Simulation summary

α-aluminium oxide (#167), Cl-Cl pair (ClO–ClO), charge +1, spin 1/2, about C1 symmetry, nucleus: Cl with 3 Al at 2.13 to 2.31 Å, part of the defect, 2.79 Å from the atom with the most spin
functional: DD-PBE0 on HSE06 geometries
remark: this charge is never the stable one; the isotropic part lacks core polarization
isotropic hyperfine parameter A_iso of chlorine-35: 1.64 MHz
³⁵Cl dipolar hyperfine constant T (A∥ = a_iso + 2T): 0.15 MHz

4H-SiC (P63mc), Cl on C's site next to Si on C's site, 4H polytype, charge +2, spin 1/2, on the hexagonal site of C and the quasi-cubic site of C, about Cs symmetry, nucleus: Cl with 4 Si at 2.23 to 2.54 Å, part of the defect, 2.54 Å from the atom with the most spin
functional: HSE06 hybrid DFT
remark: the isotropic part lacks core polarization; in a test radical the isotropic part was over 25% off the all-electron value
isotropic hyperfine parameter A_iso of chlorine-35: 66.4 MHz
³⁵Cl dipolar hyperfine constant T (A∥ = a_iso + 2T): 1.49 MHz